Simulation summary

We ran DFT-PBEsol on a tetragonal UGeTe(100) slab in I4/mmm (8.1 Å thick film) and found that its workfunction is 4.12 eV.